Calculated properties

An O atom (neighbours Ga at 1.86 Å (which has 3 O), Zn at 1.93 Å (4 O), In at 2.15 Å (5 O); 2.1 Å from the defect) at an O vacancy (charge 0; the missing O was bonded to 3 Ga; nearest metals Ga at 1.7 Å, Ga at 1.9 Å, Ga at 2.4 Å, Ga at 2.8 Å and Zn at 3.3 Å) in InGaZnO$_4$ (amorphous, quench rate = 3 K/ps) was studied in HSE06 ΔSCF on r²SCAN geometries (remark: not checked against measurements; a learned potential made the glass), where its oxygen 1s core-level binding energy minus its mean value in the film without defects equals -0.41 eV. An ordered alloy with Y on 1 of 8 Al sites in AlN in P63mc (wurtzite structure, neutral Al7YN8 cell of symmetry P3m1, in tension along [0001], other stresses relaxed) was studied in r2SCAN, where its d(Al–N) of the most stretched bond at tensile strain ε = 0% equals 1.944 Å, its d(Al–N) of the most stretched bond at tensile strain ε = 1% equals 1.956 Å, its d(Al–N) of the most stretched bond at tensile strain ε = 2.5% equals 1.977 Å, its d(Al–N) of the most stretched bond at tensile strain ε = 5% equals 2.020 Å, its d(Al–N) of the most stretched bond at tensile strain ε = 7.5% equals 2.075 Å and its d(Al–N) of the most stretched bond at tensile strain ε = 10% equals 2.152 Å. Within r²SCAN on r²SCAN+rVV10 geometries, a Cl atom (bonded to Si; one of 4 alike) of intact adsorbed Si2Cl6 on bare Ru(0001) (coverage 0.99 per nm²) (remark: at best metastable, as a reacted form is lower; a charge-transfer final state, so the main line may lie higher) is found to have a final-state Bader charge of Cl, including the core-hole charge of -0.09 e and a screening electrons gained by the adsorbate with the core hole (Bader count, which overstates charge transfer) of 0.79. gaseous TeCl2 (name: tellurium dichloride) was studied in PBE0-D3(BJ)//ωB97X-D3(BJ) (remark: not checked against measurements), where its first vertical ionization energy equals 8.78 eV, its adiabatic ionisation energy equals 8.72 eV, its electron affinity (vertical) equals 0.95 eV and its anion vertical detachment energy equals 3.62 eV. Within r²SCAN molecular dynamics, a primary O recoil in hafnium dioxide (monoclinic baddeleyite structure, axes a < b < c, β = 99°, bonded to 4 Hf, 192-atom cell at 0 K, kicked along [0.17 -1 0.28], 30° from pointing at a bonded neighbour, on a line that passes 1.1 Å from the Hf atom 1.9 Å ahead) (remark: this method missed its lab check in oxides) is found to have a threshold displacement energy for any permanent damage of 34.2 eV and a threshold displacement energy for Frenkel pair formation (not necessarily involving the struck atom) of 34.2 eV. The initial uptake of (cyclopentadienyl)indium after the inhibitor (dimethylamino)trimethylsilane (100 Pa; a layer with a one-molecule gap in each cell wherever it stays) on pristine TiN(100) against an amorphous SiO$_2$ surface carrying 4.1 OH groups per nm² (precursor gas at 10 Pa) was studied in transition-state theory on optB88-vdW//r²SCAN+rVV10 (no better than guessing on published processes) (remark: r2SCAN+rVV10 missed its lab check on sticking probabilities; first steps on ideal surfaces, not a film's selectivity; one patch of a glass that a learned potential made; the limits are for a further step that takes 1 s or no time; the reference surface relaxed to a lower form; the slab has a lower form; this approach missed its lab check on selectivity; uptake on SiO2 may be too high; uptake on TiN(100) may be too low), where its lower bound on log₁₀(r_TiN(100)/r_SiO$_2$) at 150 °C equals 0.7, its lower bound on log₁₀(r_TiN(100)/r_SiO$_2$) at 250 °C equals -1.9, its upper limit of log10 of the uptake rate on TiN(100) over that on SiO$_2$ at 150 °C equals 3.8 and its upper limit of log10 of the uptake rate on TiN(100) over that on SiO$_2$ at 250 °C equals 3.2. Within scalar-relativistic LDA, an isolated pair of neutral H and Ni atoms (lowest electronic state found, head-on collision, by centre-of-mass energy) (remark: not checked against measurements) is found to have a minimum interatomic separation R$_{min}$ in a collision at 1 eV of 0.950 Å, a minimum interatomic separation R$_{min}$ in a collision at 3 eV of 0.890 Å, a minimum interatomic separation R$_{min}$ in a collision at 10 eV of 0.761 Å, a minimum interatomic separation R$_{min}$ in a collision at 30 eV of 0.598 Å, a minimum interatomic separation R$_{min}$ in a collision at 100 eV of 0.4192 Å and a minimum interatomic separation R$_{min}$ in a collision at 300 eV of 0.2812 Å. Within HSE06, Al on Si's site next to interstitial Cr in diamond cubic Si in Fd-3m (charge +1, spin 2, about Cs symmetry, nucleus: Si with 4 Si at 2.33 to 2.36 Å, 4.88 Å from the atom with the most spin) (remark: the isotropic part lacks core polarization) is found to have an eigenvalue of A(²⁹Si) closest to zero of -5.48 MHz, an intermediate-magnitude principal value of the ²⁹Si hyperfine tensor of -5.51 MHz and a ²⁹Si HF tensor principal value A$_{ii}$ (largest in magnitude) of -7.38 MHz. Interstitial As in zinc-blende GaAs in F-43m (charge 0, spin 1/2, about Cs symmetry, nucleus: Ga with 4 As at 2.44 to 2.46 Å, 5.6 Å from the atom with the most spin, mean of 2 alike) was studied in DD-PBE0 on HSE06 geometries (remark: the isotropic part lacks core polarization), where its ⁶⁹Ga isotropic hyperfine coupling equals 33.9 MHz and its b(⁶⁹Ga) (axial hf term, A∥ = a + 2b) equals 3.99 MHz. the gas-phase reaction Al(CH2CHCH2)(N(CH3)2)2 → Al(N(CH3)2)2 + CH2CHCH2 was studied in a collision-limit estimate on ωB97M-V//PBE0-D3(BJ) with Lindemann falloff (remark: not checked against measurements), where its lg(k$_{upper}$ / s⁻¹) at 300 °C, 100 Pa of N$_2$ equals -8.0. Within PBEsol on rescaled r²SCAN geometries, F trapped at a vacancy of Ti in TiSi2 in Fddd (F next to 1 Si and 1 Ti, including the vacancy's formation, F taken from HF with release of H2, removed Ti referred to the pure element) (remark: not checked against measurements) is found to have an energy of solution ΔE$_{sol}$ (ZPE not included) of 5.15 eV and a dissolution energy with r2SCAN zero-point correction of 5.09 eV. The reaction O-H* + Ta(NMe2)5 → O-Ta(NMe2)4* + HNMe2 (Ta(NMe2)5 = pentakis(dimethylamido)tantalum) on Cu2O(100) with 5.6 bridging OH per nm² (a model of copper's native oxide) (1.43 nm² cell, gas at 10 Pa) was studied in transition-state theory on rev-vdW-DF2//r²SCAN+rVV10 (remark: this method missed its lab check on sticking probabilities), where its common logarithm of the net per-site reaction rate in s⁻¹ at 150 °C, competition from other reactions ignored equals 2.2, its common logarithm of the net per-site reaction rate in s⁻¹ at 250 °C, competition from other reactions ignored equals 1.0, its common logarithm of the net per-site reaction rate in s⁻¹ at 350 °C, competition from other reactions ignored equals 0.2 and its common logarithm of the net per-site reaction rate in s⁻¹ at 450 °C, competition from other reactions ignored equals -0.3. O2 adsorbed on W(110) was studied in rev-vdW-DF2 (remark: this method missed its lab check on binding energies; some starts fell apart, so it may be short-lived), where its harmonic Gibbs free energy of adsorption at 10 Pa and 200 °C equals -0.47 eV, its harmonic Gibbs free energy of adsorption at 10 Pa and 300 °C equals -0.24 eV and its harmonic Gibbs free energy of adsorption at 10 Pa and 400 °C equals -0.02 eV. a two-atom system of uncharged Be and C in free space (lowest-lying state found, central collision (b = 0), energy in the centre-of-mass frame) was studied in scalar-relativistic MP2 (remark: not checked against measurements), where its minimum interatomic separation R$_{min}$ in a collision at 1 eV equals 1.213 Å, its minimum interatomic separation R$_{min}$ in a collision at 3 eV equals 1.131 Å, its minimum interatomic separation R$_{min}$ in a collision at 10 eV equals 0.951 Å, its minimum interatomic separation R$_{min}$ in a collision at 30 eV equals 0.711 Å, its minimum interatomic separation R$_{min}$ in a collision at 100 eV equals 0.4548 Å and its minimum interatomic separation R$_{min}$ in a collision at 300 eV equals 0.2929 Å. gaseous NiCl2(NCMe) (name: (acetonitrile)dichloronickel) was studied in ωB97M-V without VV10//ωB97X-D3(BJ) (remark: not checked against measurements), where its static isotropic electronic polarizability α$_{iso}$ equals 12.9 Å^3. the surface reaction cyclo[CH(SiH$_2$)CHCHCHCH](ads) → Cp(ads) + SiH$_2$(ads) on Si-terminated TiSi(210) (b < c < a setting) was studied in RPBE//rev-vdW-DF2 (remark: the saddle is mainly another motion than the bond's breaking), where its activation barrier relative to the adsorbed reactant equals 0.56 eV. TaNi$_2$Te$_3$ in P2$_1$/m (geometry optimized at the r²SCAN level, axis convention b < a < c) was studied in LAK + Boltzmann transport with a constant mean free path (remark: not checked against measurements; without dispersion, so weakly bound layers or chains may lie too far apart), where its Δρ$_⊥$/ρ$_0$ (orbital, averaged over three axes, Bλ = 100 T·nm) equals 2.7 %, its Δρ$_⊥$/ρ$_0$ (orbital, averaged over three axes, Bλ = 1000 T·nm) equals 71 %, its orbital LMR at B × MFP = 100 T nm (mean of three axes) equals 2.3 % and its orbital LMR at B × MFP = 1000 T nm (mean of three axes) equals 47 %. SiH(NMe2)3 adsorbed on bare Rh(111) (coverage 1.01 per nm², reacted: split into SiC6H18N3 (on Rh) and H (on Rh), 1 Si-H bond opened) was studied in r²SCAN+rVV10 (remark: this method missed its lab check; other products may be lower), where its adsorption energy of the reacted state relative to the gas-phase molecule (negative if exothermic) equals -3.69 eV. Within r²SCAN+rVV10, the band of the antisymmetric N-H stretch of weakly hydrogen-bonded NH2 bonded to Si (2 modes per cell) at the reacting site before the step N-H* + SiMe3Cl → N-SiMe2Cl* + CH4 on β-Si$_3$N$_4$(0001) surface terminated with 6.0 NH$_2$ and 6.0 NH per nm² (supercell cross-section 1.5 nm²) (remark: such values missed their lab check in r2SCAN+rVV10; rough for a hydrogen-bonded group) is found to have a Morse estimate of the anharmonic vibrational wave number of 3441 cm-1. Within ωB97X-D3(BJ), gaseous MoO2Cl(OiPr) (name: chloro(isopropoxo)dioxomolybdenum) is found to have a shortest centre–ligand Mo–O bond distance of 1.666 Å, a longest Mo(center)–O(ligand) distance of 1.836 Å, a Mo-Cl internuclear distance of 2.265 Å, a smallest ∠(Cl–Mo–O) of 109 degrees, a ∠(Cl–Mo–O)_max of 110 degrees and a min ∠O-Mo-O of 108 degrees. The reaction Si-O + HF → Si-F + H-O of one molecule with one Si-O bond in non-crystalline Al$_2$SiO$_5$ (at a typical Si–O–Si linkage of 170°, breaking bond 1.63 Å, target Si bonded to 4 O, leaving O to 2 Si) was studied in transition-state theory on r²SCAN+rVV10 (remark: not checked against measurements; a learned potential made the glass; other bonds change too; may be several orders of magnitude too high; the search is unsure in glasses with a metal; the highest of 2 saddles; rough, as the saddle's unstable mode wasn't resolved; no tunnelling or back reaction), where its log₁₀ k$_{eff}$ (effective rate per bond in s⁻¹, equilibrium with 1 bar gas, 25 °C) equals -10.6. Within ωB97M-V//ωB97X-D3(BJ), the gas-phase dissociative electron attachment e⁻ + nPrCOOH → nPr⁻ + HOCO (parent molecule: butyric acid) (remark: not checked against measurements) is found to have an E$_{th}$ (thermochemical, 0 K) of 4.12 eV. an antiparallel bilayer of WS2 in AbA CbC stacking (sites lettered from the bottom, anions in capitals) was studied in rev-vdW-DF2 (remark: not checked against measurements), where its interlayer shear mode (SM) frequency for rigid layers equals 13.0 cm-1 and its ω$_{LBM}$ (rigid layers) equals 27.5 cm-1. Within BEEF-vdW on rescaled rev-vdW-DF2 geometries, the Nb_Al defect 4.9 Å beneath the Al/Sc-terminated (111) surface of Al$_3$Sc (remark: the same calculation in rev-vdW-DF2 missed its lab check on pure metals) is found to have a substitution energy E$_{sub}$ (Nb on the Al site, elemental solid reference states) of 1.14 eV. Within r²SCAN+rVV10, polar orthorhombic (Pca21) ZrO2 with N on 3.12% of the anion sites and compensating vacancies on 1.56% of the O sites ((111) film at +2% biaxial strain, Zr32O61N2 cell) (remark: not checked against measurements) is found to have a theoretical E$_g$ (counting any defect levels) of 3.6 eV. the loss of one F atom from adsorbed TiHF to the N/Ti-terminated TiN(100) surface, leaving TiH* and F* was studied in RPBE//rev-vdW-DF2 (remark: this method puts whole depositions too far uphill), where its reaction energy for separately adsorbed reactants and products equals 1.35 eV. the gas-phase dissociative ionization e⁻ + GaH3(NCMe) → GaH3 + MeCN⁺ + 2 e⁻ (NCMe: acetonitrile) was studied in B2GP-PLYP-D3(BJ)//ωB97X-D3(BJ) (remark: not checked against measurements), where its E$_{th}$ (thermochemical, 0 K) equals 12.68 eV. single-layer GeSe with the SnS-type structure (at +2% strain along the armchair axis with the other axis held, uniform polarization reversal at fixed lattice, at the transition state) was studied in r²SCAN+rVV10 (remark: not checked against measurements), where its d$_{min}$(Ge–Se) for Ge with CN = 5 equals 2.47 Å and its maximum Ge-Se distance for Ge with 5 neighbors equals 3.47 Å. 14.3 O atoms per nm² between two CsCl-type RhAl(110) crystals (stack given from the bottom upwards, close-packed rows aligned) was studied in RPBE (remark: the same calculation in r2SCAN missed its lab check; an idealized interface; the parted faces rebuild), where its separation energy per unit area at the weakest plane equals 1.02 J m-2. The reaction O-Hf(NEt2)3* → O-Hf(NEt2)(NEtCHMe)* + HNEt2 (hydrogen transfer between ligands; following O-H* + Hf(NEt2)4 → O-Hf(NEt2)3* + HNEt2; the grafted Hf is bonded to one O and one OH of the surface) on α-cristobalite SiO2(101) with 4.9 single silanols per nm² (1.63 nm² cell) was studied in ωB97M-V//r²SCAN+rVV10 (remark: not checked against measurements; other bonds change too), where its ΔE$_{rxn}$ (separated products) equals 1.98 eV, its energy of reaction to the adsorbed products (desorption not included) equals 0.74 eV and its energy of desorption of the gaseous product equals 1.24 eV. Within ωB97M-V without VV10//ωB97X-D3(BJ), gaseous GaHFCl (name: chlorofluorohydridogallium) (remark: not checked against measurements) is found to have a static isotropic electronic polarizability α$_{iso}$ of 6.12 Å^3. The 11 O atoms (those within 4 Å of the defect) at an O vacancy (charge 0; the missing O was bonded to 1 In, 1 Ga and 1 Zn; nearest metals Ga at 1.5 Å, Zn at 1.6 Å, In at 2.2 Å, Zn at 3.3 Å and Zn at 3.4 Å) in amorphous mixed oxide of indium, gallium and zinc in the atomic proportions 2:1:2 was studied in r2SCAN (remark: not checked against measurements; a learned potential made the glass), where its initial-state contribution to the mean oxygen 1s binding-energy shift from the same atoms in the absence of the defect equals 0.00 eV.